Formula, Space group, System, Theory, Remark, Result
NbMo2Pt2Ge6, Cm, -, GGA-PBEsol, -, density of states within about 0.4 eV of the Fermi energy 0.546 states/eV per atom
RbK2P, P4/mmm, P4/mmm order with 33% unlike pairs, r2SCAN+SOC, -, density of states within about 0.4 eV of the Fermi energy 0.689 states/eV per atom
Sr2YFe3O9, P-3m1, -, GGA-PBEsol, -, density of states within about 0.4 eV of the Fermi energy 0.336 states/eV per atom; spin polarisation of the electronic states near the Fermi level -53.93 %; largest on-site spin moment 2.663 μB
ordered TiTe1.25S0.75, Cm, on the lattice of Hf4Te5S3, rVV10, "doubtful: the average over energy may be far from the value at the Fermi level itself, and can even change the other way", density of states within about 0.4 eV of the Fermi energy 0.527 states/eV per atom
Y4AsSb2Se, Imma, Imma order with 62% unlike pairs, v2-sregTM, -, density of states within about 0.4 eV of the Fermi energy 0.258 states/eV per atom
Au3Zn8, C2/m, -, HISS, -, density of states within about 0.4 eV of the Fermi energy 0.163 states/eV per atom
Sn8SiC7, P3m1, at 2 GPa, rev-vdW-DF2, -, density of states within about 0.4 eV of the Fermi energy 0.277 states/eV per atom
La4SiSbS2, Imma, -, GGA-PBEsol, -, density of states within about 0.4 eV of the Fermi energy 0.402 states/eV per atom
ordered Ba0.25Sr0.25Ca0.5ZnGe, C2/m, -, SCAN, -, density of states within about 0.4 eV of the Fermi energy 0.224 states/eV per atom
W2V2STe7, P3m1, "+2% biaxial strain in the (0001) plane, other dimensions held", TM, doubtful, density of states within about 0.4 eV of the Fermi energy 0.293 states/eV per atom; largest on-site spin moment 1.003 μB
Hf2NbSnS8, P2/m, +2% uniaxial strain along [001], optB88-vdW, -, density of states within about 0.4 eV of the Fermi energy 0.280 states/eV per atom
La3Ni2N6, I4/mmm, -, r²SCAN, -, density of states within about 0.4 eV of the Fermi energy 0.539 states/eV per atom